Within scalar-relativistic r²SCAN, the Ge–Se pair (neutral atoms, isolated) (lowest-energy electronic solution found, classical scattering integral over the repulsive part of the pair potential, energy as E_CM) (remark: not checked against measurements) is found to have a diffusion cross section at 100 eV of 3.89 Å², a diffusion cross section at 300 eV of 2.43 Å², a diffusion cross section at 1000 eV of 1.37 Å² and a diffusion cross section at 3000 eV of 0.709 Å².

Within HSE06 on r²SCAN geometries, an O atom (bonded to 3 In and 1 Zn; 4.00 Å from the defect) at an O vacancy holding one H (charge +1; as H on metal; the missing O was bonded to 2 In and 1 Ga; nearest metals Ga at 1.7 Å, In at 2.0 Å, In at 2.4 Å, Ga at 3.3 Å and Zn at 3.8 Å) in a-InGaZnO4 at a low density of 4.75 g/cm³ (remark: such values missed their lab check; a learned potential made the glass) is found to have a ¹⁷O C_Q of 0.67 MHz.

Zr–N bond scission in Zr(OH)3-NHZr(OH)3 (oxidized Zr nitride surface cluster) by aqueous H2O2 with retention of the O–O bond (explicit solvation by 3 further H2O, 1 mol dm⁻³ etchant, mechanism in which the metal first coordinates the new ligand) was studied in LC-ωPBE-D3(BJ)/SMD//B3LYP-D4 (remark: this method missed its lab check; includes the metal's uptake of water; the metal may hold too few waters; forms with a further bridge, which can be much lower, were left out), where its free energy of the pre-reaction complex with respect to the isolated reactants at 25 °C equals -130.2 kJ mol⁻¹, its ΔG(INT1) at 25 °C relative to separated reactants (scissile bond intact, incoming non-water ligand coordinated to the metal) equals -142.6 kJ mol⁻¹, its ΔG(separated reactants → TS2) at 25 °C with 2 H transfers in TS2 equals -90.8 kJ mol⁻¹, its ΔG(separated reactants → Int2) at 25 °C, with the bond still intact and a new ligand other than water on the metal equals -151.2 kJ mol⁻¹, its Gibbs free energy of the third intermediate (bond intact, new non-water ligand on the metal) relative to the separated reactants at 25 °C equals -154.7 kJ mol⁻¹ and its Gibbs energy ΔG of the post-reactive complex relative to the reactants at infinite separation (25 °C) equals -193.7 kJ mol⁻¹.

Within r²SCAN, an O atom (bonded to 3 In and 1 Ga; 2.54 Å from the defect) at interstitial H (charge -1; as a hydroxyl; nearest metals In at 2.6 Å, In at 2.7 Å, Ga at 2.8 Å, In at 2.8 Å and In at 3.0 Å) in amorphous In-Ga oxide (In:Ga = 1:1) (remark: such values missed their lab check; a learned potential made the glass; the structure isn't a minimum in HSE06; metals trap two of the electrons, and in HSE06 such forms are almost never as stable as charge +1; includes a lasting rearrangement of the glass) is found to have a ¹⁷O C_Q of -2.21 MHz and an EFG tensor asymmetry of 0.72.

the reaction CCHO* + O* → CCO* + OH* on Mo(111) was studied in rev-vdW-DF2 (remark: this method missed its lab check), where its activation barrier with respect to the separately adsorbed reactants equals 1.30 eV.

A lithium-on-magnesium substitution in MgO (magnesium oxide) in Fm-3m, cubic (BTE-RTA, T = 300 K, q = -1, n_def = 1e20 cm⁻³, carrier-phonon scattering not included) was studied in r²SCAN + T-matrix and Boltzmann transport (remark: this method missed its lab check on dopants that give free carriers; the defect's scattering is probably a little low), where its vibrational frequency below which modes carry 50% of the phonon heat flux equals 6.2 THz and its phonon mean free path at 50% cumulative thermal conductivity equals 39 nm.

Within ωB97M-V//ωB97X-D3(BJ), gaseous In(O2CH)3 (name: tris(formato)indium) is found to have a weight of O-centered 2p orbitals in the vertical-ionization hole orbital of 94 % and a hole-orbital RMS radius (vertical ionisation) of 2.4 Å.

Cobalt on a lattice site in diamond cubic silicon in Fd-3m, cubic (charge 0, spin 1/2, about C3v symmetry, nucleus: Si with 4 Si at 2.34 to 2.36 Å, 3.91 Å from the atom with the most spin, mean of 3 alike) was studied in DD-PBE0 on HSE06 geometries (remark: not fully relaxed; may be spin-contaminated), where its site spin magnetisation (Voronoi-cell integration) equals 0.025 electrons.

Within DD-PBE0 on HSE06 geometries, a manganese-on-hafnium substitution in m-hafnia (q = 0, S = 3/2, approximately C1 symmetry) is found to have a total net spin on hafnium atoms of 0.02 electrons, a total net spin on manganese atoms of 3.06 electrons and a total net spin on oxygen atoms of -0.09 electrons.

Within LAK ΔSCF on r²SCAN geometries, a Ga atom (with a share of the trapped electrons; neighbours O at 1.90, 1.90 and 1.91 Å; nearest metal In at 2.68 Å; 1.75 Å from the defect) at an O vacancy holding one H (charge -1; as H on metal; the missing O was bonded to 1 In and 2 Ga; nearest metals In at 1.6 Å, Ga at 1.7 Å, Ga at 2.0 Å, Zn at 3.4 Å and In at 3.8 Å) in amorphous InGaZnO_x (In/Ga/Zn molar ratio 1/2/1) (remark: not checked against measurements; a learned potential made the glass; metals trap two of the electrons, and in HSE06 such forms are almost never as stable as charge +1; without the cell's charged background, about 0.2 eV higher per unit of positive charge) is found to have a Ga 2p core-level binding energy shift relative to the Ga average in the defect-free film of -0.54 eV.

the gas-phase electron-impact dissociative ionization Si(CF3)F + e⁻ → F⁺ + Si(CF3) + 2e⁻ was studied in r²SCAN-D4//ωB97X-D3(BJ) (remark: not checked against measurements), where its thermodynamic threshold energy at 0 K equals 23.67 eV.

the polar Pca2₁ phase of ZrO2 with 3.12 cat.% Sr and compensating vacancies on 1.56% of O sites (biaxially strained (-3%) (001) film, single Zr31SrO63 SQS, coherent polarization reversal through the tetragonal structure) was studied in GGA-PBEsol (remark: the same calculation in r2SCAN+rVV10 missed its lab check; real films switch at far lower fields), where its homogeneous-switching coercive field from the path's steepest slope, forward equals 8.3 MV/cm and its intrinsic E_c from the steepest slope of the path (backward) equals 7.1 MV/cm.

Within GGA-PBEsol, Cu(2 ML)/Ru(0001) (pseudomorphic) (remark: the added element's arrangement is assumed) is found to have a work function of 4.61 eV.

The etch reaction HfF4(s) + 2 HCOOH(g) → HfF2(HCOO)2(g) + 2 HF(g) of HfF4 bulk in C2/c was studied in r²SCAN+rVV10, where its overall reaction energy per atom removed equals 3.01 eV.

a 5-atom Ru cluster on monolayer WS2 (unreacted with the surface) was studied in GGA-PBEsol (remark: the same calculation in r2SCAN+rVV10 missed its lab check; the flat form isn't level), where its energy of the heaped or upright form less the flat-lying form equals -1.61 eV.

An O atom (bonded to 1 Si at 1.53 Å; 0.0 Å from the defect's centre; 5.4 Å into the amorphous SiO2 from the interface) at an O dangling bond (backed by one Si) (charge -1; 5.5 Å into the amorphous SiO2 from the interface) in a stack of SiO2 on Si0.75Ge0.25(001) strained to Si was studied in HSE06 ΔSCF (remark: atoms' shifts narrowly missed their lab check; one small model of the interface; the alloy is an ordered stand-in), where its O 1s chemical shift relative to the same atom in the absence of the defect equals -5.26 eV.

the gas-phase dissociative ionization e⁻ + TaHCl → TaH⁺ + Cl + 2 e⁻ was studied in CCSD(T)//ωB97X-D3(BJ) (remark: not checked against measurements; a ground state's spin is unsure), where its thermodynamic threshold energy at 0 K equals 12.04 eV.

Within r²SCAN, a complex of a monovacancy and silicon on a lattice site in alpha-titanium (lowest-energy structure on the migration pathway) is found to have a site-projected magnetic moment at the solute, μ_solute of 0.0 μ_B and a change in total magnetic moment due to the defect of 0.9 μ_B.

Within harmonic transition-state theory on r²SCAN+rVV10//rev-vdW-DF2, the reaction SiH2Cl2* → SiH2Cl* + Cl* on Ru/Si-terminated CsCl-type RuSi(110) (remark: the same calculation in rev-vdW-DF2 missed its lab check on barriers; it probably has a faster way to split) is found to have a base-10 logarithm of the forward reaction rate constant in s⁻¹ at 200 °C of 1.9, a base-10 logarithm of the forward reaction rate constant in s⁻¹ at 300 °C of 3.8, a base-10 logarithm of the forward reaction rate constant in s⁻¹ at 400 °C of 5.2, a lg(k_rev/s⁻¹) at 300 °C, site-normalised, unit coverages of 6.8 and a log10 γ at 300 °C, γ = reaction probability per gas-surface collision of 0.0.

Within RPBE + transition-state theory with a kT/h prefactor, silicon dangling bond with two Si neighbors and one O neighbor, near the interface of a HfO2/SiO2 bilayer on Si(001) (0.6 Å into the Si from interface 1, the upper (001) face of Si against SiO2, total charge 0, reaction: Si• + HCl → Si-Cl + H) (remark: one path at one site in one model; the released atom ends up bonded, not free; not checked against measurements) is found to have a log10(k_f/s⁻¹) with zero-point energy correction at 125 °C of 9.5 and a log10(k_f/s⁻¹) with zero-point energy correction at 400 °C of 11.1.

Within HSE06 (relaxed in HSE06), F occupying the oxygen site in amorphous 1:3:2 In-Ga-Zn oxide (O site, original bond lengths Ga–O 1.85 Å, In–O 2.06 and 2.12 Å, Zn–O 2.47 Å, E_F at the CBM, referenced to ½F2 and ½O2) (remark: a learned potential made the glass; not checked against measurements; one site in one model; the ion has left its site, so it's more like an interstitial near a neutral vacancy) is found to have a formation energy in charge state -1 of 0.60 eV.

the polar Pca2₁ phase of Hf0.5Zr0.5O2 with 6.25 cat.% Gd and compensating vacancies on 1.56% of O sites (film orientation (111), +3% biaxial strain, Hf15Zr15Gd2O63 simulation cell, one quasi-random structure) was studied in DFT-LDA (remark: not checked against measurements), where its cell length a equals 5.266 Å, its unit-cell edge b equals 5.082 Å and its cell parameter c equals 5.091 Å.

the reaction Ta(CH3)3Cl2* + Al(CH3)2* → Ta(CH3)3Cl* + Al(CH3)2Cl* on Al-terminated Al3Ta(110) was studied in harmonic transition-state theory on RPBE//rev-vdW-DF2 (remark: only an estimate, as no saddle converged), where its lg(k_rev/s⁻¹) at 300 °C, site-normalised, unit coverages equals -0.5.

Within LAK on r²SCAN geometries, a Zn atom (neighbours O at 1.96, 2.03 and 2.06 Å; nearest metal Zn at 2.55 Å; 4.14 Å from the defect) at an O vacancy holding one H (charge 0; as H on metal; the missing O was bonded to 1 Ga and 2 Zn; nearest metals Ga at 1.6 Å, Zn at 2.1 Å, Zn at 2.9 Å, Zn at 3.1 Å and Zn at 3.5 Å) in amorphous Ga-Zn oxide (Ga:Zn = 1:5) (remark: not checked against measurements; a learned potential made the glass; the isotropic part lacks core polarization; this form is never the stable one in HSE06) is found to have a ⁶⁷Zn isotropic hf coupling of 247 MHz, a smallest-magnitude principal component of the zinc-67 hyperfine interaction of 234 MHz, a ⁶⁷Zn hyperfine coupling A_yy (intermediate-magnitude principal value) of 237 MHz and a zinc-67 principal hyperfine parameter A of largest magnitude of 269 MHz.

Within r²SCAN+rVV10, Sc-doped tetragonal (P42/nmc) Hf0.5Zr0.5O2 with Sc on 18.8% of cation sites and compensating vacancies on 4.69% of O sites (0 GPa, Hf13Zr13Sc6O61 quasirandom supercell, single configuration) (remark: the tetragonal cell is distorted, and is tetragonal only on average; nearer to cubic than to tetragonal) is found to have an effective coordination of O atoms of 3.6 and a d_mean(O), bond length of 2.148 Å.

Tricarbonyl(trimethylenemethane)ruthenium adsorbed on a full inhibitor layer of pyridine (bound by pyridine + H* → C5H6N*; 1.4 per nm²), less one molecule per cell, on amorphous TiO2 with 4.1×10¹⁴ OH/cm² (in-plane cell area 1.46 nm²) was studied in transition-state theory on ωB97M-V//r²SCAN+rVV10 (remark: not checked against measurements; one patch of a glass that a learned potential made; with estimated vibrations), where its Arrhenius activation energy E_a,des for desorption of the intact molecule, T = 250 °C equals 0.58 eV, its log10 of the rate constant for non-dissociative desorption in s⁻¹ at 150 °C equals 10.6, its log10 of the rate constant for non-dissociative desorption in s⁻¹ at 250 °C equals 12.0 and its log10 of the rate constant for non-dissociative desorption in s⁻¹ at 350 °C equals 12.9.

The reaction O-H* + Ru(EtCp)2 → O-Ru(EtCp)* + EtCpH (Ru(EtCp)2 = bis(ethylcyclopentadienyl)ruthenium) on amorphous Al2O3 with 7.2×10¹⁴ OH/cm² (in-plane cell area 1.11 nm²) was studied in rev-vdW-DF2//r²SCAN+rVV10 (remark: r2SCAN+rVV10 missed its lab check on barriers; one patch of a glass that a learned potential made; the slab has a lower form), where its transition-state energy relative to the separated reactants equals 0.94 eV.

Within transition-state theory with Eckart tunneling on PBE0-D3(BJ)//ωB97X-D3(BJ), the gas-phase ligand exchange Pt(MeCp)(CH3)3 + AlI3 → Pt(MeCp)(CH3)2I + Al(CH3)I2 (remark: not checked against measurements) is found to have a log10(k_∞/cm³ molecule⁻¹ s⁻¹) at 100 °C of -23.5, a log10(k_∞/cm³ molecule⁻¹ s⁻¹) at 200 °C of -22.1, a log10(k_∞/cm³ molecule⁻¹ s⁻¹) at 300 °C of -21.1 and a log10(k_∞/cm³ molecule⁻¹ s⁻¹) at 400 °C of -20.4.

Within ωB97M-V/C-PCM//B3LYP-D4 with no outer waters and a literature proton hydration energy, the acid dissociation equilibrium [Co(C3H4N2)(H2O)5]³⁺ ⇌ [Co(C3H4N2)(OH)(H2O)4]²⁺ + H⁺ in water (ligand, in any protonation state: pyrazole) (remark: the same calculation in ωB97M-V/SMD missed its lab check) is found to have a negative base-10 logarithm of the acid dissociation constant at 25 °C of -15.4.

O-covered CoSi2(110) surface with Co/Si termination (atomic O adlayer) (slab cell with a surface area of 1.21 nm²) was studied in rev-vdW-DF2 (remark: the surface itself rearranges; lies above a mixture of thinner and denser layers in rev-vdW-DF2; may be far too high, as forms that rebuild the surface were set aside), where its WF at 14.8 per nm² equals 5.85 eV and its average Bader charge per adsorbate at a coverage of 14.8 nm⁻² equals -1.55 e.

the gas-phase ligand exchange MoCl4 + Al(CH3)3 → Mo(CH3)Cl3 + Al(CH3)2Cl was studied in ωB97X-D3(BJ), where its distance between the Mo and Cl atoms of the reacting bond in the first reactant equals 2.22 Å, its MBO of the reacting Mo–Cl bond in reactant 1 equals 1.12, its q_Hirshfeld(Mo) in the first reactant equals 0.61 e, its r(Al-C) for the reacting bond of reactant 2 equals 1.96 Å, its MBO of the reacting Al–C bond in reactant 2 equals 1.05 and its charge on the aluminum centre in the second reactant by Hirshfeld partitioning equals 0.59 e.

an isolated pair of neutral Cl and Sr atoms (lowest electronic state found, relative to the separate atoms) was studied in scalar-relativistic CCSD(T) (remark: not checked against measurements), where its E_int at R = 0.2 Å equals 11763.6 eV, its E_int at R = 0.35 Å equals 3256.3 eV, its E_int at R = 0.4 Å equals 2356.9 eV, its E_int at R = 0.45 Å equals 1707.7 eV, its E_int at R = 0.5 Å equals 1241.8 eV and its E_int at R = 0.6 Å equals 710.6 eV.